GeH₄ on the bare copper (111) surface (1.14 intact molecules per nm²) was studied in r2SCAN+rVV10 (remark: at best metastable, as a reacted form is lower in r2SCAN+rVV10), where its sum of the net atomic Bader charges over the adsorbate equals 0.02 e and its Δφ upon adsorption equals -0.56 eV.
Within r2SCAN+rVV10, SiMe3(NHSiMe3) adsorbed on α-quartz SiO2(0001) with 9.7 geminal silanols per nm² (0.70 intact molecules per nm²) is found to have a sum of the net atomic Bader charges over the adsorbate of 0.09 e and an adsorption-induced vacuum level shift of -0.53 eV.